When an isolated pair of neutral S and Nb atoms (lowest electronic state found, relative to the separate atoms) is calculated with scalar-relativistic ωB97M-V (remark: not checked against measurements), the V(r = 1.1 Å) is 71.33 eV, the V(r = 1.2 Å) is 45.11 eV, the V(r = 1.3 Å) is 27.58 eV, the V(r = 1.4 Å) is 15.89 eV, the V(r = 1.5 Å) is 8.009 eV and the V(r = 1.6 Å) is 2.704 eV.
When the Mn–Zn pair (neutral atoms, isolated) (lowest electronic state found, relative to the separated-atom limit) is calculated with scalar-relativistic CCSD(T) (remark: not checked against measurements), the V(r = 0.6 Å) is 635.8 eV, the V(r = 0.7 Å) is 366.5 eV, the V(r = 0.8 Å) is 224.7 eV, the V(r = 0.9 Å) is 142.0 eV, the V(r = 1 Å) is 90.61 eV and the V(r = 1.1 Å) is 59.05 eV.